{"compound": "ordered Hf1.5Zr0.5NbN3", "space_group": "P3m1, no. 156", "method": "DFT (PBE)", "formation energy [eV per atom]": -1.51}
{"compound": "GeBi2Te4", "system": "isolated sheet", "method": "DFT (PBEsol)", "formation energy [eV per atom]": -0.16}
{"compound": "Dy6Co3Sn14", "space_group": "Pmm2, no. 25", "method": "DFT (PBE)", "formation energy [eV per atom]": -0.45}
{"compound": "Ga2NP", "space_group": "P3m1, no. 156", "method": "SCAN", "remark": "doubtful: it includes the strain energy of another functional's geometry", "formation energy [eV per atom]": -0.25}
{"compound": "Mo3AlC2 MAX phase", "method": "DFT-LDA", "remark": "doubtful: it includes the strain energy of another functional's geometry", "formation energy [eV per atom]": -0.12}
{"compound": "Hf3TiB4", "space_group": "Cmmm", "method": "AM05", "formation energy [eV per atom]": -0.37}
{"compound": "Al3B5N8", "space_group": "Pmm2, no. 25", "method": "r2SCAN meta-GGA", "remark": "doubtful: it includes the strain energy of another functional's geometry", "formation energy [eV per atom]": -1.02}
{"compound": "Ag3Cu9Sn4", "space_group": "Pm, no. 6", "method": "PBE+D3(BJ)", "remark": "doubtful: it includes the strain energy of another functional's geometry", "formation energy [eV per atom]": 0.02}
{"compound": "Y4Sc2InBN8", "space_group": "Pm, no. 6", "method": "r2SCAN meta-GGA", "remark": "doubtful: it includes the strain energy of another functional's geometry", "formation energy [eV per atom]": -1.55}
{"compound": "CsY2CuS4", "space_group": "Cmcm, no. 63", "method": "DFT (PBEsol)", "formation energy [eV per atom]": -1.72}
{"compound": "β-Ge3N4", "space_group": "P63/m", "system": "started as P63", "measured": "Ge3N4 (phase not stated): formation enthalpy = -15.7 kcal/mol (298 K)", "method": "PET-MAD-S 1.6+D3(BJ) (machine-learned potential)", "formation energy [eV per atom]": -0.24}
{"compound": "LiGaSiO4", "space_group": "C2/m, no. 12", "method": "MACE-MPA-0 (machine-learned potential)", "formation energy [eV per atom]": -2.39}
{"compound": "Ba3SmV2O8", "space_group": "Amm2, no. 38", "method": "PBE+U", "formation energy [eV per atom]": -3.04}
{"compound": "CoPtPdAg", "space_group": "Pmmm, no. 47", "method": "PET-OMat-S (machine-learned potential)", "formation energy [eV per atom]": 0.12}
{"compound": "ZrTa2Nb2N5", "space_group": "R3m, no. 160", "method": "r2SCAN meta-GGA", "formation energy [eV per atom]": -1.22}
{"compound": "ordered SnS0.25Se1.75", "space_group": "C2, no. 5", "method": "SevenNet-l3i5 (machine-learned potential)", "formation energy [eV per atom]": -0.32}
{"compound": "Ti3NbCo8", "space_group": "R3m", "method": "SevenNet-l3i5 (machine-learned potential)", "formation energy [eV per atom]": -0.32}
{"compound": "AlSi2TaO8", "space_group": "I-4m2, no. 119", "method": "DFT (PBEsol)", "remark": "doubtful: it includes the strain energy of another functional's geometry", "formation energy [eV per atom]": -2.84}
{"compound": "ordered WSe1.5Te0.5", "space_group": "P21/m, no. 11", "method": "optB88-vdW", "remark": "doubtful: it includes the strain energy of another functional's geometry", "formation energy [eV per atom]": -0.37}
{"compound": "PdSeS", "space_group": "P21/c", "method": "optB86b-vdW", "remark": "doubtful: it includes the strain energy of another functional's geometry", "formation energy [eV per atom]": -0.30}
{"compound": "RuFe", "space_group": "Cmmm, no. 65", "method": "r2SCAN meta-GGA", "remark": "doubtful: it includes the strain energy of another functional's geometry", "formation energy [eV per atom]": 0.16}
{"compound": "Sr2GeCrO6", "space_group": "P-3m1, no. 164", "method": "r2SCAN+rVV10", "remark": "doubtful: it includes the strain energy of another functional's geometry", "formation energy [eV per atom]": -2.48}
{"compound": "Co3PtNi8", "space_group": "C2/m, no. 12", "method": "DFT (PBE)", "remark": "doubtful: it includes the strain energy of another functional's geometry", "formation energy [eV per atom]": 0.01}
{"compound": "ordered Mg0.5Hg0.5Se", "space_group": "P-6m2, no. 187", "method": "DFT-LDA", "remark": "doubtful: it includes the strain energy of another functional's geometry", "formation energy [eV per atom]": -0.62}
{"compound": "Sr2YNi3O7", "space_group": "Pmm2, no. 25", "method": "PBE+U", "formation energy [eV per atom]": -2.24}
{"compound": "Ni5CuAl6", "space_group": "Cmmm", "method": "DFT (PBEsol)", "formation energy [eV per atom]": -0.61}
{"compound": "ordered In0.5Ga0.5AlSe3", "space_group": "Cm, no. 8", "method": "DFT (PBE)", "formation energy [eV per atom]": -0.63}
{"compound": "HfNbN2", "space_group": "Ama2, no. 40", "method": "DFT (PBE)", "formation energy [eV per atom]": -1.35}
{"compound": "Ti11Cr2In3", "space_group": "Pmm2, no. 25", "method": "DFT (PBE)", "formation energy [eV per atom]": 0.01}
{"compound": "PdPtNi6", "space_group": "Pmm2, no. 25", "system": "ferromagnetically ordered", "method": "DFT (PBEsol)", "formation energy [eV per atom]": 0.00}
{"compound": "ordered Cd0.5Hg0.5Se", "space_group": "R3m, no. 160", "method": "LAK", "remark": "doubtful: it includes the strain energy of another functional's geometry", "formation energy [eV per atom]": -0.43}
{"compound": "SnGe4C", "space_group": "P21", "method": "DFT (PBE)", "remark": "doubtful: it includes the strain energy of another functional's geometry", "formation energy [eV per atom]": 0.32}